[r²SCAN+D3(BJ)] Sc2Ta2GaAs (F222), neutral As vacancy, 36-atom cell, from the pure elements (remark: doubtful: it includes the strain energy of another functional's geometry): defect formation energy = 4.75 eV
[rev-vdW-DF2] Sn2S3Te (P3m1), neutral S vacancy (site 2 of 3), 24-atom cell, from the pure elements (remark: doubtful: it includes the strain energy of another functional's geometry): defect formation energy = 1.06 eV
[PET-OMat-S+D3(BJ) (machine-learned potential)] lithium gallium sulfide (P3m1), Va(S)^× (next to 1 Ga and 3 Li), 36-atom simulation cell, with respect to the elemental phases: defect formation energy = 1.64 eV
[r2SCAN meta-GGA] NiAs-type nickel bismuthide, Va(Ni)^×, Ni-rich case, periodic cell with 32 atoms: defect formation energy = 0.04 eV
[SevenNet-l3i5 (machine-learned potential)] MgSnSb2 (R3m), Va(Mg)^×, 28-atom simulation cell, with respect to the elemental phases: defect formation energy = 1.52 eV
[SevenNet-0 (machine-learned potential)] InGaPSb (Pmm2), neutral P-on-Sb antisite, under -1.6% of biaxial strain in the (001) plane (on the ordered crystal's own axes), 32-atom cell, from the pure elements: defect formation energy = -0.33 eV
[r2SCAN meta-GGA] fcc iridium (Fm-3m), Ir(i)^×, 27-atom simulation cell, with respect to the elemental phases: defect formation energy = 11.33 eV
[DFT (PBEsol)] In2GaAlAs4 (R3m), In(As)^× (next to 4 In), 32-atom simulation cell, with respect to the elemental phases (remark: doubtful): defect formation energy = 1.76 eV
[DFT (PBEsol)] Li2TaNbO6 (R3), Va(Li)^× (site 1 of 2), 40-atom simulation cell, with respect to the elemental phases (remark: doubtful: it includes the strain energy of another functional's geometry): defect formation energy = 5.18 eV
[r2SCAN meta-GGA] Ni6In2BiSb (P2), Va(In)^× (site 1 of 2), 30-atom simulation cell, with respect to the elemental phases (remark: doubtful: it includes the strain energy of another functional's geometry): defect formation energy = 2.57 eV
[PET-OMat-S (machine-learned potential)] ordered Ni3Ge0.5Si0.5 (P4/mmm), Va(Ni)^× (next to 8 Ni and 4 Si), 32-atom simulation cell, with respect to the elemental phases: defect formation energy = 1.46 eV
[DFT (PBE)] InGaN2 (R3m), neutral In vacancy, 28-atom cell, from the pure elements: defect formation energy = 5.63 eV
[SevenNet-l3i5+D3(BJ) (machine-learned potential)] cubic STO, Va(Ti)^×, 40-atom simulation cell, with respect to the elemental phases: defect formation energy = 14.81 eV
[WC] S phase (MgCuAl2), H(i)^×, 32-atom simulation cell, with respect to the elemental phases (remark: doubtful: it includes the strain energy of another functional's geometry): defect formation energy = 0.42 eV
[PET-OMat-S+D3(BJ) (machine-learned potential)] InGa5As5Sb (P3m1), As(Ga)^× (site 5 of 5), 36-atom simulation cell, with respect to the elemental phases: defect formation energy = 1.76 eV
[MACE-MPA-0 (machine-learned potential)] tetragonal lead(II,IV) oxide, Va(Pb)^× (3-fold site), O-rich case, periodic cell with 28 atoms: defect formation energy = 1.46 eV